DFT results

hexagonal Cs₃Na₂CuAs₂ (cesium sodium copper arsenide) (P6₃/mmc, hexagonal) by r2SCAN+rVV10 -> modulus of rigidity (G) 7 GPa, tensile modulus 18 GPa